Crystal; Symmetry; Theory; Result
Cr4Mo; I4/m, No. 87; r2SCAN; states at the Fermi level 0.22 per eV per atom
NaMn3Br8; C2/m; r²SCAN+U+rVV10; "field gradient Vzz (Na) 0.17 ×10²¹ V/m²; field gradient's asymmetry (Na) 0.99; quadrupole coupling size (Na) 0.423 MHz; highest NQR line (Na) 0.244 MHz"